Within transition-state theory on r²SCAN+rVV10 (no better than guessing on published processes), the initial uptake of RuO4 after the inhibitor trimethoxy(phenyl)silane (100 Pa; a layer with a one-molecule gap in each cell wherever it stays) on bare TiN(100) versus amorphous SiO2 with 4.1 OH per nm² (precursor at 10 Pa) (remark: this method missed its lab check on sticking probabilities; first steps on ideal surfaces, not a film's selectivity; one patch of a glass that a learned potential made; the limits are for a further step that takes 1 s or no time; the slab has a lower form; this approach missed its lab check on selectivity; uptake on TiN(100) may be too high) is found to have a lower limit of log10 of the uptake rate on TiN(100) over that on SiO2 (150 °C) of 11.3, a lower limit of log10 of the uptake rate on TiN(100) over that on SiO2 (250 °C) of 10.0, a lower limit of log10 of the uptake rate on TiN(100) over that on SiO2 (350 °C) of 9.1, a upper limit of log10 of the uptake rate on TiN(100) over that on SiO2 (150 °C) of 23.4, a upper limit of log10 of the uptake rate on TiN(100) over that on SiO2 (250 °C) of 22.0 and a upper limit of log10 of the uptake rate on TiN(100) over that on SiO2 (350 °C) of 21.1.